Computed values

HfZrTi₂Pd₄Cu₄Ga₄ [I-42m] was studied in PET-OMat-S (machine-learned potential) (remark: without LO-TO splitting), where its highest Γ-point phonon frequency equals 245 cm^-1.
Within DFT-HSE06, Ru₇Co [Fm-3m] is found to have a cell volume per atom of 12.9 Å³/atom.